First-principles data

PBEsol on rescaled r2SCAN geometries predicts that a free-standing 0.59 nm thick (001) film of tetragonal TaAs (tantalum monoarsenide) [I4₁md] (asymmetric slab of 4 atomic layers, Ta-terminated top surface) has a density of states at the Fermi level of 0.701 states/(eV atom).
DFT-r2SCAN predicts that an O vacancy in amorphous InGaZnO4 of low density (5.53 g/cm³) (168-atom sample no. 1) (remark: a learned potential made the glass; not checked against measurements) has a macroscopic migration barrier, highest saddle on the easiest long-range path minus deepest-site energy, q = +2 of 1.43 eV.
PBEsol on HSE06 geometries gives a N–As defect pair (N_{O}–As_{Si}) in alpha-quartz silicon dioxide [P3₂21] (charge -1, spin 1/2, about C1 symmetry, nucleus: O with 1 Si at 1.60 Å and 1 As at 1.86 Å, 1.86 Å from the atom with the most spin) (remark: this charge is never the stable one) a ¹⁷O A_iso of -99.8 MHz, an axial component of the ¹⁷O hyperfine tensor, (A∥ − A_iso)/2 of -31.7 MHz, an e²qQ/h for ¹⁷O of -5.00 MHz and a local spin population from Voronoi analysis of 0.195 electrons.
rev-vdW-DF2 with HSE06 band edges gives interstitial N in cubic Y2O3 [Ia-3] (with the pure elements as reservoirs) (remark: a lower state may be missing; not checked against measurements) a formation energy with the Fermi level at midgap of 3.59 eV and an equilibrium charge state for a mid-gap Fermi level of -1 e.
DFT-r2SCAN predicts that Cr on Cu's site at the intrinsic stacking fault on (111) in cubic Cu (copper) [Fm-3m] (remark: this method missed its lab check) has a change in fault energy per 1% of sites, estimated for a dilute random solid solution of -1.2 mJ/m².
r2SCAN+rVV10 predicts that a surface O atom (bonded to H and 3 In; 0.1 Å above the adsorbate-free surface's top heavy atom) beside reacted acetic acid (split into C2H3O2 (on In) and H (on O)) on bare bixbyite In2O3(111) (coverage 0.56 per nm²) (remark: other products may be lower) has a bond length d(O-H) of 0.96 angstrom, an O-In bond length (min) of 2.29 angstrom and a largest bond length d(O–In) of 2.37 angstrom.
DFT (LDA) gives w-AlN:Lu with Lu at 33.3% of cation sites ((0001) epitaxial film, -3% biaxial strain, alloy modeled by one Al₃₂Lu₁₆N₄₈ SQS) (remark: not checked against measurements) an ε⊥(0) relative to c at fixed strain of 9.53 and an εzz (static, z ∥ c) at constant strain of 11.19.
DFT (LDA) predicts that wurtzite GaN with In on 8.33% of the cation sites ((0001) film at 0% biaxial strain, one quasi-random Ga44In4N48 cell) (remark: not checked against measurements) has a unit-cell parameter a of 3.182 angstrom and a unit-cell edge c of 5.183 angstrom.